DFT results

## monoclinic Cu2SnHfO4 (space group Cm)
rev-vdW-DF2 results
mean distance from the Hf site to its 2 nearest neighbours: 1.993 Å